hybrid DFT (HSE06) predicts that a Si atom (bonded to 4 O at 1.60 to 1.62 Å; 5.7 Å into the amorphous SiO2 from the interface) in a stack of SiO2/Si(001) structure after nitridation (remark: one small model of the interface) has a Si IAO charge (ground state) of 1.85 e.
hybrid DFT (HSE06) gives a Si atom (bonded to 3 O at 1.62 to 1.64 Å and 1 C at 1.80 Å; bonded to the added C; 2.7 Å into the amorphous SiO2 from the interface) at interstitial C (charge -1; spin moment 1 μB; 4.5 Å into the amorphous SiO2 from the interface) in a stack of heterostructure of SiO2 on 4H-SiC with (11-20) substrate orientation (remark: one small model of the interface) a Si IAO charge (ground state) of 1.65 e.
hybrid DFT (HSE06) gives a Si atom (bonded to 1 O at 1.66 Å and 3 Si at 2.36 to 2.42 Å; 0.8 Å into the Si0.75Ge0.25 from the interface) in a stack of SiO2/Si0.75Ge0.25(001) stack with the Si0.75Ge0.25 coherently strained to silicon (remark: one small model of the interface; the alloy is an ordered stand-in) a Si IAO charge (ground state) of 0.59 e.
hybrid DFT (HSE06) gives a Si atom (bonded to 1 H at 1.49 Å and 3 Si at 2.37 to 2.43 Å; 0.5 Å into the Si from the Si/SiO2 interface at the channel's upper face) in a stack of HfO2/SiO2 on Si(001) (remark: one small model of the interface) a Si IAO charge (ground state) of 0.07 e.